Computed values

Q: What does CCSD(T)//ωB97X-D3(BJ) give for TiH2I2 + H2 → TiH3I + HI (gas-phase protonolysis) (remark: the same calculation in ωB97M-V missed its lab check on transition metals' reaction enthalpies)?
A: The molar reaction enthalpy ΔrH at T = 298 K is 197.4 kJ mol⁻¹.

Task: estimate the r²SCAN on HSE06 geometries result for Sc on Hf's site next to Sn on Hf's site in monoclinic HfO2 in P21/c (charge 0, spin 1/2, about C1 symmetry, nucleus: Hf with 7 O at 2.04 to 2.23 Å, 2.23 Å from the atom with the most spin) (remark: the isotropic part lacks core polarization).
Answer: isotropic hyperfine coupling constant of ¹⁷⁷Hf -14.0 MHz and axial part (A∥ − A_iso)/2 of the ¹⁷⁷Hf hyperfine tensor -0.59 MHz

Q: What does PW6B95-D3(BJ)//ωB97X-D3(BJ) give for the gas-phase ligand-exchange reaction RuHCl3 + BH3 → RuH2Cl2 + BH2Cl (remark: not checked against measurements; a ground state's spin is unsure)?
A: The molar reaction enthalpy ΔrH at T = 298 K is -91.2 kJ mol⁻¹.

Task: estimate the PBEsol on HSE06 geometries result for Pt incorporated on the Ga sublattice (Pt(Ga)) in hexagonal GaN (charge +2, spin 1/2, about Cs symmetry, nucleus: Pt with 4 N at 1.96 to 1.98 Å, part of the defect and with the most spin) (remark: transition-metal guests' couplings missed their lab check; much of the isotropic part may be the PAW potential's error; the orbital term is left out, and may be large).
Answer: isotropic hfcc for ¹⁹⁵Pt -575 MHz